First-principles data

## Cd3 S1 Te2 (space group Cmc2₁)
r²SCAN+rVV10 results
calculated E_gap: 1.31 eV

## As4 Cd1 Mg1 Si2 (space group I-4)
DFT-HSE06 results
calculated E_gap: 1.89 eV

## Bi2 Cl1 S4 Sc1 (space group C2/m)
DFT-HSE06 results
calculated E_gap: 2.52 eV

## scheelite-type SrMoO4 (space group I41/a)
DFT-HSE06 results
calculated E_gap: 5.24 eV

## S1 Te1 Tl1 (space group P1)
DFT-HSE06 results
calculated E_gap: 1.30 eV

## O9 S2 U1 (space group P-1)
DD-r²SCANH with spin-orbit coupling results
calculated E_gap: 6.76 eV

## Au1 In1 Ti6 (space group Pm-3)
DFT-r2SCAN results
calculated E_gap: 0.00 eV

## Mg4HgS5 (space group R3m)
DFT-r2SCAN results
calculated E_gap: 1.72 eV